We ran DFT (PBEsol) on Ni7PdPt8 (Fmmm) (short dopant–dopant distance) and found that its density of states within about 0.4 eV of the Fermi level is 1.494 states/eV per atom, its spin polarisation near the Fermi level is -32.62 %, its net spin moment of the cell is 15.05 μB, its largest spin moment on one atom is 0.753 μB and its interaction energy of the pair (negative for attraction) is -0.099 eV.

We ran AM05 on Nb on the In site in L12 InPt3 (Pm-3m) (substituted fraction x = 1/8) and found that its density of states within about 0.4 eV of the Fermi level is 0.617 states/eV per atom.